When gaseous SnCl3(NC4H8) (name: trichloro(pyrrolidino)tin) is calculated with G0W0@ωB97X-D3(BJ)//ωB97X-D3(BJ), the binding energy of occupied level 1, counted from the highest, with levels of like energy grouped is 9.3 eV.
When gaseous Mn(allyl) (name: (allyl)manganese) is calculated with G0W0@ωB97X-D3(BJ)//ωB97X-D3(BJ) (remark: not checked against measurements), the binding energy of occupied level 1, counted from the highest, with levels of like energy grouped is 7.0 eV, the binding energy of occupied level 2, counted from the highest, with levels of like energy grouped is 7.5 eV, the binding energy of occupied level 3, counted from the highest, with levels of like energy grouped is 8.0 eV, the binding energy of occupied level 4, counted from the highest, with levels of like energy grouped is 11.7 eV, the binding energy of occupied level 5, counted from the highest, with levels of like energy grouped is 11.7 eV and the binding energy of occupied level 6, counted from the highest, with levels of like energy grouped is 12.2 eV.
We ran G0W0@ωB97X-D3(BJ)//ωB97X-D3(BJ) on gaseous SbO2Cl (name: chlorodioxoantimony) and found that its binding energy of occupied level 1, counted from the highest, with levels of like energy grouped is 11.7 eV.
When gaseous Al(SiMe3)Cl (name: chloro(trimethylsilyl)aluminium) is calculated with G0W0@ωB97X-D3(BJ)//ωB97X-D3(BJ) (remark: not checked against measurements), the binding energy of occupied level 1, counted from the highest, with levels of like energy grouped is 7.3 eV, the binding energy of occupied level 2, counted from the highest, with levels of like energy grouped is 9.6 eV, the binding energy of occupied level 3, counted from the highest, with levels of like energy grouped is 10.3 eV, the binding energy of occupied level 4, counted from the highest, with levels of like energy grouped is 11.1 eV, the binding energy of occupied level 5, counted from the highest, with levels of like energy grouped is 11.6 eV and the binding energy of occupied level 6, counted from the highest, with levels of like energy grouped is 13.5 eV.
When gaseous AsMe2(NHMe) (name: dimethyl(methylamino)arsine) is calculated with G0W0@ωB97X-D3(BJ)//ωB97X-D3(BJ), the binding energy of occupied level 1, counted from the highest, with levels of like energy grouped is 8.8 eV, the binding energy of occupied level 2, counted from the highest, with levels of like energy grouped is 9.0 eV, the binding energy of occupied level 3, counted from the highest, with levels of like energy grouped is 11.4 eV, the binding energy of occupied level 4, counted from the highest, with levels of like energy grouped is 12.2 eV, the binding energy of occupied level 5, counted from the highest, with levels of like energy grouped is 13.9 eV and the binding energy of occupied level 6, counted from the highest, with levels of like energy grouped is 14.6 eV.
We ran G0W0@ωB97X-D3(BJ)//ωB97X-D3(BJ) on gaseous SnCl(OH) (name: chloro(hydroxo)tin) and found that its binding energy of occupied level 1, counted from the highest, with levels of like energy grouped is 10.3 eV.
We ran G0W0@ωB97X-D3(BJ)//ωB97X-D3(BJ) on gaseous InMe2(CH2SiMe3) (name: dimethyl(trimethylsilylmethyl)indium) and found that its binding energy of occupied level 1, counted from the highest, with levels of like energy grouped is 8.7 eV.
We ran G0W0@ωB97X-D3(BJ)//ωB97X-D3(BJ) on gaseous AlMe2(NEt2) (name: (diethylamido)dimethylaluminium) and found that its binding energy of occupied level 1, counted from the highest, with levels of like energy grouped is 8.3 eV.